Computed values

LDA predicts that the (101̄0) face of MgCdZnSe₃ [P6₃mc] (10.8 Å thick layer) has an ionisation energy of 5.99 eV.

r2SCAN+SOC predicts that a neutral Rh vacancy defect (site 2 of 2) in TaRu₂RhAl₂ [P4mm] (48-site supercell) has a N(E) within ~0.4 eV of EF of 0.560 states/eV per atom.

r²SCAN predicts that the (100) surface of matlockite-type BaFI [P4/nmm] (11.5 Å film) (remark: doubtful: it includes the strain energy of another functional's geometry) has a specific surface energy of 0.38 J m-2.

PBEsol+DMFT predicts that the (110) face of thortveitite-type Mn₂As₂O₇ (15.7 Å thick layer) (remark: not the ground state) has a maximum long-time d-shell magnetic moment in the paramagnetic phase of 4.876 μ_B and an instantaneous d-shell moment (maximum over sites) of 4.889 μ_B.

LDA predicts that the neutral Bi self-interstitial in PbBi₂Po₄ [R3̄m] (28-atom host supercell, chemical potentials taken from the elemental phases) has a formation energy of 1.75 eV.

WC gives the (100) face of TiCo₃ [I4/mmm] (7.1 Å thick layer) (remark: doubtful) a vacuum work function of 3.90 eV.

r²SCAN gives the (110) face of Pd₅Zn₄Al [P4/mmm] (4.4 Å thick layer) a specific surface energy of 1.35 J m-2.

HSE06 predicts that the (100) face of NaAcPb₂S₄ [I4/mmm] (5.9 Å thick layer) has a calculated smallest direct gap of 2.685 eV.

r²SCAN predicts that NbCuSe₂ [P6₃mc] has a heat of formation of -0.70 eV atom⁻¹.

GGA-PBEsol predicts that the (010) face of Zr₃C₂O [C2/m] (4.9 Å thick layer) has a vacuum work function of 3.01 eV.

HISS predicts that a (010) film of MnFe₃Co (≈8-Å-thick layer with the outermost Mn substituted by Pt, indices in the ordered crystal's lattice basis) (remark: doubtful) has a vacuum work function of 4.76 eV.

GGA-PBEsol gives the (100) face of PdAl₃ [Pnma] (10.1 Å thick layer) (remark: doubtful: the cells may differ in a second way, such as a distortion that only some of them made, so their differences needn't come from the stated change) a vacuum work function of 4.48 eV.

HSE06 gives a neutral I vacancy (site 2 of 2) in MoTlOI4 [P1] (28-atom cell, from the pure elements) (remark: not the ground state; doubtful: it includes the strain energy of another functional's geometry) a formation energy of 1.15 eV.

r2SCAN-L gives neutral Ru on the Ge site in Ru₄Zn₂GaGe [P4/mmm] (32-atom host supercell, chemical potentials taken from the elemental phases) (remark: doubtful: it includes the strain energy of another functional's geometry) a formation energy of 1.63 eV.

HSE06 predicts that a (110) film of Pd8In (about 12 Å thick ({100} on the underlying cubic axes), with Ni for the outermost Pd) (remark: doubtful: the run may have ended in a false, metastable or unconverged electronic or spin state) has a vacuum work function of 3.93 eV.

LDA predicts that the (100) face of Zr₂Te [C2/m] (15.2 Å thick layer) has a vacuum work function of 4.26 eV.